Simulation summary

We ran transition-state theory on r²SCAN+rVV10 with PBEsol's prefactor on a single adsorbed cobalt atom on (0001)-oriented titanium strained 3% in biaxial tension (remark: not checked against measurements; the adatom is metastable, as it's lower once it enters or rearranges the surface; functionals disagree on its spin; only a scale, as the barrier is under 3 kT) and found that its rate per path of hopping in the easiest direction (25 °C) is 2.9e+11 s⁻¹, its rate per path of hopping in the easiest direction (100 °C) is 4.7e+11 s⁻¹, its rate per path of hopping in the easiest direction (250 °C) is 8.1e+11 s⁻¹ and its rate per path of hopping in the easiest direction (400 °C) is 1.1e+12 s⁻¹.
When a C atom (in C7H6O; bonded to 3 C) of reacted benzaldehyde (turned into C8H9O (with CH3 from the slab, on Si)) on amorphous SiO2 terminated with 2.1 OSiMe3 and 2.1 OH per nm² (surface concentration Γ = 0.69 nm⁻²) is calculated with HSE06 ΔSCF on r²SCAN+rVV10 geometries (remark: not checked against measurements; one small patch, and a learned potential made the glass; the surface is metastable, as it has a lower form; other products may be lower), the core-level C 1s binding-energy shift (relative to C bonded to 3 C in gaseous benzaldehyde) is -1.40 eV.
We ran r2SCAN on a nearest-neighbor La(Zr)–H(i) pair in HfZrO4 [Pc] (polar orthorhombic phase, alternating Hf/Zr (001) layers, charge state 0) (remark: such values missed their lab check) and found that its initial-state O 1s binding-energy shift from the perfect crystal (one atom 1.2 Å from the defect's centre) is 1.45 eV, its initial-state O 1s binding-energy shift from the perfect crystal (one atom 2.1 Å from the defect's centre) is -0.29 eV, its initial-state O 1s binding-energy shift from the perfect crystal (one atom 2.3 Å from the defect's centre) is -0.21 eV, its initial-state O 1s binding-energy shift from the perfect crystal (one atom 2.5 Å from the defect's centre) is -0.30 eV, its initial-state O 1s binding-energy shift from the perfect crystal (one atom 2.8 Å from the defect's centre) is -0.34 eV and its initial-state O 1s binding-energy shift from the perfect crystal (one atom 2.9 Å from the defect's centre) is 0.08 eV.
When a nearest-neighbor Ti(Si)–V(N) pair in beta-Si3N4 (nitrogen site having 3 silicon neighbours, mean distance 1.74 Å, excess of spin-up over spin-down worth 0 μB at charge -1 and 1 μB at charge -2, charge -1 relaxed to a metastable form) is calculated with HSE06 (remark: such values missed their lab check), the relaxation energy (charge -1, from the geometry of charge -2) is 0.61 eV, the Huang Rhys factor (charge -1, from the geometry of charge -2) is 8.0, the effective phonon energy (charge -1, along the -1/-2 configuration coordinate) is 64 meV, the relaxation energy (charge -2, from the geometry of charge -1) is 0.60 eV, the Huang Rhys factor (charge -2, from the geometry of charge -1) is 8.0 and the effective phonon energy (charge -2, along the -1/-2 configuration coordinate) is 61 meV.
When an O atom (bonded to 2 In, 1 Ga and 1 Zn; 3.12 Å from the defect) at an O vacancy (charge 0; the missing O was bonded to 2 Ga and 1 Zn; nearest metals Zn at 1.6 Å, Ga at 1.7 Å, Ga at 2.3 Å, Ga at 2.8 Å and Zn at 3.7 Å) in a-In–Ga–Zn–O with cation ratio In:Ga:Zn = 1:2:1 is calculated with HSE06 on r²SCAN geometries (remark: such values missed their lab check; a learned potential made the glass), the quadrupole coupling C_Q of ¹⁷O is 1.96 MHz.
We ran r²SCAN ΔSCF on r²SCAN+rVV10 geometries on an O atom (bonded to 3 Pt of the surface) of adsorbed atomic O on bare Pt(111) (coverage 0.94 per nm²) and found that its core-level O 1s binding energy (from the Fermi level, calibrated to one measured line) is 529.90 eV.
We ran HSE06 on a nearest-neighbor H(i)–O(i) pair in 4H-SiC (N↑ − N↓ equivalent to 1 μB at q = 0 and 0 μB at q = -1, higher-lying local minimum at q = -1) (remark: one charge is never the lowest (negative U); one charge would lose its carrier to a band) and found that its mass-weighted displacement ΔQ between the charge states (0/-1) is 2.23 amu^½ Å and its largest displacement of an atom between the charge states (0/-1) is 0.33 Å.
We ran r2SCAN on an O atom (bonded to 2 Ga; 3.73 Å from the defect) at interstitial H (charge +1; as a hydroxyl; nearest metals Ga at 2.3 Å, Zn at 2.4 Å, Zn at 2.8 Å, Ga at 3.0 Å and Ga at 3.3 Å) in amorphous ternary oxide containing gallium and zinc in a mole ratio of 5 to 1 (remark: such values missed their lab check; a learned potential made the glass) and found that its quadrupole coupling C_Q of ¹⁷O is 4.47 MHz and its field-gradient asymmetry η is 0.58.
We ran LDA on Sc-doped polar orthorhombic HfO2 (Pca2₁) with Sc on 6.25% of cation sites and charge-compensating vacancies on 1.56% of O sites ((001) layer, -1% biaxial strain, one quasi-random Hf30Sc2O63 structure, lowest polarization-inversion path found with no constraint on the path, 32 formula units) (remark: not checked against measurements; the path passes a structure below both polar states) and found that its switching barrier is 32.1 meV per formula unit.
We ran r2SCAN on an O atom (bonded to 3 Ga; 3.11 Å from the defect) at an O vacancy holding one H (charge -1; as H on metal; the missing O was bonded to 1 In and 2 Ga; nearest metals Ga at 1.3 Å, Ga at 2.0 Å, In at 2.2 Å, Ga at 3.5 Å and Ga at 3.6 Å) in amorphous ternary oxide containing indium and gallium in a mole ratio of 1 to 5 (remark: not checked against measurements; a learned potential made the glass; metals trap two of the electrons, and in HSE06 such forms are almost never as stable as charge +1; without the cell's charged background, about 0.2 eV higher per unit of positive charge; with the core hole its sign may differ) and found that its initial-state O 1s binding-energy shift (relative to its element's mean in the defect-free film) is -0.03 eV and its initial-state O 1s binding-energy shift (relative to the same atom without the defect) is -0.09 eV.
We ran PBEsol at r²SCAN's lattice on F(Te) in cubic CdTe (charge +1, C2v symmetry, local vibrational mode: the 2nd highest of 2) and found that its harmonic wavenumber (64-site cell, one k-point) is 194 cm-1.
When interstitial H near the interface of amorphous Al2O3 on SnO(001) (0.2 Å into the SnO from interface 1, bonded to 1 O at charge +1, bonded to 1 Sn at charge -1) is calculated with HSE06+D3(BJ) (remark: one site in one model), the net spin moment (charge state 0) is 1 μB, the length of the H atom's shortest bond, to Sn (charge state 0) is 1.871 Å, the intrinsic atomic orbital (IAO) charge of the H atom (charge state 0) is -0.18 e and the largest Hirshfeld spin of one atom, on Sn (charge state 0) is 0.40 μB.
We ran harmonic transition-state theory on rev-vdW-DF2 on H2* dissociation to 2 H* on tetragonal-phase MoSi2(112) (Si-terminated, 8.1 Cl/nm² precoverage) (surface cell area 1.24 nm²) (remark: this method missed its lab check on clean surfaces' barriers; the surface itself rearranges; the layer rearranges into a lower form than its reference; the layer has a lower arrangement that the search missed; counts from the reactant's rearranged layer; may include a further rebuilding of the surface; DFT didn't follow the whole path) and found that its log10 of the forward rate constant in s⁻¹ (200 °C) is 1.2, its log10 of the forward rate constant in s⁻¹ (300 °C) is 2.8 and its log10 of the forward rate constant in s⁻¹ (400 °C) is 3.9.
We ran PBEsol ΔSCF on r²SCAN geometries on a nearest-neighbor Al(Si)–H(i) pair in HfSiO4 [I41/amd] (charge 0, atom: O with 1 H at 0.99 Å, 1 Al at 1.80 Å and 2 Hf at 2.20 to 2.40 Å, 1.0 Å from the defect) (remark: such values missed their lab check) and found that its core-level O 1s binding-energy shift (relative to the perfect crystal) is 1.60 eV.
When the gas-phase dissociation MnCp(CO)(NH3) → MnCp(NH3) + CO is calculated with PBE0-D3(BJ)//ωB97X-D3(BJ) (remark: not checked against measurements; a ground state's spin is unsure), the bond dissociation energy at 0 K is 1.00 eV.
We ran PBEsol on the band of the bend of GeH bonded to three Si (2 modes per cell) at the reacting site before the step Cl* + H* → HCl(g) (at an adatom and the nearest rest atom (Si-Cl and Ge-H)) on otherwise clean Si(111)-2×2 with adatoms (cell area 1.5 nm²) and found that its harmonic wavenumber (intensity-weighted mean) is 551 cm-1.
When an Al atom (bonded to O and 2 C, and to 2 Ni of the surface) of intact adsorbed AlMe2(OiPr) on clean NiSi(010) slab (Miller indices referred to the Pnma cell with b shortest) (surface concentration Γ = 0.44 nm⁻²) is calculated with r²SCAN+rVV10 (remark: the thin slab distorts; the surface is metastable, as it has a lower form; at best metastable, as a reacted form is lower), the bond length Al-O is 1.90 Å, the shortest bond length Al-C is 1.95 Å, the longest bond length Al-C is 2.02 Å, the shortest bond length Al-Ni (to the surface) is 2.40 Å, the longest bond length Al-Ni (to the surface) is 2.60 Å and the height above the adsorbate-free surface's top heavy atom is 2.0 Å.
We ran HSE06 on In-on-Hf substitutional defect near the amorphous HfO2/amorphous InGaZn4O7 heterointerface (interface 1, depth 2.6 Å into a-HfO2, 7 oxygen neighbors) (remark: one site in one model; a metastable level; involves a charge at which the stack's own anions bond to each other; this method missed its lab check) and found that its transition level above valence band of amorphous InGaZn4O7 (+1/0) is 1.70 eV, its transition level below conduction band of amorphous InGaZn4O7 (+1/0) is 0.78 eV, its transition level above valence band of amorphous HfO2 (+1/0) is 1.47 eV and its transition level below conduction band of amorphous HfO2 (+1/0) is 4.08 eV.
We ran HISS on Ni(Y) in cubic Y2O3 (yttrium site having 6 oxygen neighbours, mean distance 2.28 Å, excess of spin-up over spin-down worth 1 μB at charge -2 and 0 μB at charge -3, charge -2 relaxed to a metastable form) (remark: it has rearranged away from the named sites; a lower electronic state was found; the host also self-traps holes; such values missed their lab check) and found that its vertical emission energy if radiative (hole capture at charge -3) is 4.90 eV.
We ran rev-vdW-DF2//r²SCAN+rVV10 on Cl/GaN(10-10) with 6.1 Cl atoms nm⁻² adsorbed on the originally clean surface (0.99 nm² surface cell) (remark: a rebuilt layer, which a real surface needn't reach) and found that its shift of the vacuum level from the unmodified surface (against the potential deep in the slab) is 1.12 eV.
We ran HSE06 on a nearest-neighbor Ag(Zn)–V(Zn) pair in wurtzite ZnO [P63mc] (overall spin moment 1 μB when the defect charge is 0, 0 μB when it is -1) (remark: a lower electronic state was found; such values missed their lab check) and found that its relaxation energy (charge 0, from the geometry of charge -1) is 0.63 eV, its Huang Rhys factor (charge 0, from the geometry of charge -1) is 19, its effective phonon energy (charge 0, along the 0/-1 configuration coordinate) is 27 meV, its relaxation energy (charge -1, from the geometry of charge 0) is 0.89 eV, its Huang Rhys factor (charge -1, from the geometry of charge 0) is 23 and its effective phonon energy (charge -1, along the 0/-1 configuration coordinate) is 33 meV.
We ran PBEsol on the band of the O-H stretch of OH bonded to Ga (one mode per cell) at the reacting site after the step O-AlCl2* + H2O → O-AlCl(OH)* + HCl (earlier: AlCl3 monomer binds at O-H and loses Cl as HCl) on amorphous InGaZnO4 with a surface OH density of 6.9 nm⁻² (cell area 1.2 nm²) (remark: such values missed their lab check in r2SCAN+rVV10; one small patch, and a learned potential made the glass; the product may have lower forms) and found that its harmonic wavenumber is 3709 cm-1.
We ran r²SCAN on HSE06 geometries on C on O's site next to Sn on Hf's site in monoclinic HfO2 [P21/c] (charge -1, spin 1/2, on the O site with 4 Hf at a mean 2.20 Å, about C1 symmetry, nucleus: Hf with 6 O at 2.05 to 2.28 Å and 1 C at 2.31 Å, 2.31 Å from the atom with the most spin) (remark: this charge is never the stable one) and found that its net spin on the atom (in its Voronoi cell) is 0.071 electrons.
We ran r²SCAN+rVV10 on wurtzite GaN with Zn on 8.33% of the cation sites and Ge on 8.33% of the cation sites (stress-free, one quasi-random Ga40Zn4Ge4N48 cell, uniform polarization reversal through the layered hexagonal structure) (remark: this method missed its lab check; real films switch at far lower fields) and found that its intrinsic coercive field from the path's steepest slope (forward) is 39.2 MV/cm and its intrinsic coercive field from the path's steepest slope (backward) is 39.6 MV/cm.